Computed values

Boltzmann equation in r²SCAN run on AlSbTeZn [R3m] finished: relative coherence contribution to the lattice thermal conductivity at 300 K (BTE, r2SCAN) = 0.27 %, lattice thermal conductivity anisotropy ratio κ_max/κ_min at 300 K (BTE, r2SCAN) = 1.12, lattice contribution to the thermal conductivity along the least conducting axis at 300 K, calculated by solving the BTE with the r²SCAN functional = 14.41 W m⁻¹ K⁻¹, mean phonon Γ/ω (r2SCAN, 300 K) = 0.7 %, average κL (r2SCAN, 300 K) = 15.56 W m⁻¹ K⁻¹